Compound; System; Theory; Remark; Core-level Rh 3d5/2 binding energy (from the Fermi level, calibrated to one measured line) [eV]; Core-level Rh 3d5/2 binding-energy shift (relative to the substrate's own line) [eV]
adsorbate-free Rh (111) facet; "surface Rh atom (bonded to 9 Rh, and to C of the adsorbate; 0.1 Å above the adsorbate-free surface's top heavy atom) beside intact adsorbed hexafluoroacetylacetone (enol), areal coverage of 1.01 per square nanometer"; PBEsol ΔSCF on r2SCAN+rVV10 geometries; its lab check passed, but had no case like this; 306.94; -0.28